DFT results

crystal & space group & method & shear modulus (Hill average) [GPa] & Young's modulus (Hill average) [GPa] & Poisson's ratio (Hill average) & Vickers hardness (empirical estimate) [GPa] & longitudinal speed of sound in a polycrystal [km/s] & transverse speed of sound in a polycrystal [km/s] \\
\hline
As$_3$Ga$_2$In$_3$P$_2$ & C2 & PET-MAD-S 1.6 (machine-learned potential) & 33.21 & 84.53 & 0.273 & 5.015 & 4.556 & 2.547 \\